{"formula": "Pd3Se2", "sg": "R3, rhombohedral", "case": "phosphorus-for-selenium substitution, site fraction 1/14", "xc": "r2SCAN", "a-axis lattice constant [angstrom]": 6.434, "c-axis lattice parameter [angstrom]": 7.842, "average distance from the dopant site to its 6 nearest neighbors [angstrom]": 2.406, "relative change in mean atomic volume [%]": -0.796}
{"formula": "MgYAg6", "sg": "C2/m, monoclinic", "case": "lead-for-silver substitution (next to 8 Ag, 3 Mg and 1 Y), 8.33% Pb-doped", "xc": "r2SCAN", "a-axis lattice constant [angstrom]": 9.460, "b-axis length [angstrom]": 4.401, "c-axis lattice parameter [angstrom]": 8.374, "average distance from the dopant site to its 12 nearest neighbors [angstrom]": 3.079, "relative change in mean atomic volume [%]": 3.707}